Simulation summary

When HfInSc$_2$ in #123 is calculated with DFT (r2SCAN), the density of states within about 0.4 eV of the Fermi level is 0.918 states/eV per atom.